Formula; Space group; System; Method; Result
ordered Sn0.5Si0.5C; R3m, no. 160; -; PET-OMAD-S (machine-learned potential); V/N 13.1 Å^3/atom
WIr3O8; R-3, no. 148; N on the O site (NO) (next to 3 Ir), with 6.25% nitrogen; optB88-vdW; average DOS within approximately ±0.4 eV of the Fermi level 0.248 states/eV per atom
CaCdF4; R-3m, no. 166; (11-20) slab, d_slab = 7.6 Å; DFT-PBE; ionisation energy 6.96 eV
ordered Sc0.5In0.5N; Pmn21, no. 31; C on the N site (CN) (next to 1 In and 3 Sc), 1 of 16 replaced; AM05; "M_tot per cell 1 μB; largest on-site spin moment 0.551 μB"